Computed values

| formula | system | method | remark | +1/0 CTL referenced to the VBM of amorphous InGa3Zn2O8 [eV] |
|---|---|---|---|---|
| V_O defect in the interface region of a-HfO2 on a-InGa3Zn2O8 | 4.4 Å from interface 1 in a-HfO2, coordinated by 3 Hf | HISS | one site in one model; one charge is only metastable; the same calculation in HSE06 missed its lab check | 5.26 |